Calculated properties

[r²SCAN] amorphous In-Ga-O with In:Ga = 1:2, O atom (of a hydroxyl; neighbours Ga at 1.93 Å (which has 4 O), In at 2.28 Å (7 O); H at 1.003 Å; 1.0 Å from the defect) at interstitial H (charge -1; as a hydroxyl; nearest metals Ga at 2.4 Å, In at 2.6 Å, Ga at 2.7 Å, Ga at 2.8 Å and Ga at 3.1 Å) (remark: such values missed their lab check; a learned potential made the glass; metals trap two of the electrons, and in HSE06 such forms are almost never as stable as charge +1; includes a lasting rearrangement of the glass): ¹⁷O NMR quadrupolar coupling parameter C_Q = -4.33 MHz, quadrupolar asymmetry parameter η_Q = 0.84
[r2SCAN with semicore states] amorphous In-Ga oxide (In:Ga = 1:5), O atom (bonded to 3 Ga at 1.81 to 1.93 Å), defect-free, quenched sample 5 (remark: such values missed their lab check; a learned potential made the glass): ¹⁷O NMR quadrupolar coupling parameter C_Q = 3.95 MHz
[r²SCAN] amorphous Ga-Zn-O with Ga:Zn = 5:1, O atom (bonded to 4 Ga; 3.27 Å from the defect) at an O vacancy (charge 0; the missing O was bonded to 3 Ga; nearest metals Ga at 1.6 Å, Ga at 1.7 Å, Ga at 2.3 Å, Ga at 3.2 Å and Ga at 3.3 Å) (remark: such values missed their lab check; a learned potential made the glass; includes a lasting rearrangement of the glass): ¹⁷O NMR quadrupolar coupling parameter C_Q = -2.59 MHz, quadrupolar asymmetry parameter η_Q = 0.72
[HSE06 on r2SCAN geometries] amorphous In-Ga-O with In:Ga = 2:1, O atom (bonded to 1 In and 2 Ga; 3.13 Å from the defect) at an O vacancy holding one H (charge +1; as H on metal; the missing O was bonded to 2 In and 1 Ga; nearest metals Ga at 1.9 Å, In at 2.1 Å, In at 2.4 Å, Ga at 3.0 Å and In at 3.1 Å) (remark: such values missed their lab check; a learned potential made the glass): ¹⁷O NMR quadrupolar coupling parameter C_Q = 5.62 MHz
[LAK on r2SCAN geometries] amorphous In-Ga-Zn oxide (In:Ga:Zn = 3:2:1), O atom (bonded to 3 In; 3.23 Å from the defect) at interstitial H (charge -1; as H on metal; nearest metals Ga at 1.7 Å, Ga at 1.9 Å, Ga at 2.8 Å, Ga at 2.9 Å and In at 3.3 Å) (remark: such values missed their lab check; a learned potential made the glass; usually not the lowest form at this charge): ¹⁷O NMR quadrupolar coupling parameter C_Q = 4.17 MHz
[LAK on r2SCAN geometries] amorphous multicomponent oxide with In, Ga and Zn cations in a mole ratio of 1:4:1, O atom (bonded to 3 Ga at 1.87 to 1.92 Å), defect-free, melt-quenched sample 7 (remark: such values missed their lab check; a learned potential made the glass): ¹⁷O NMR quadrupolar coupling parameter C_Q = 5.40 MHz
[HSE06 on r2SCAN geometries] amorphous In-Zn-O with In:Zn = 5:1, O atom (bonded to 4 In; 3.09 Å from the defect) at interstitial H (charge -1; as a hydroxyl; nearest metals In at 2.5 Å, In at 2.6 Å, In at 2.6 Å, In at 2.8 Å and In at 2.9 Å) (remark: such values missed their lab check; a learned potential made the glass; it may ionize in a larger cell; metals trap two of the electrons, and in HSE06 such forms are almost never as stable as charge +1): ¹⁷O NMR quadrupolar coupling parameter C_Q = 3.14 MHz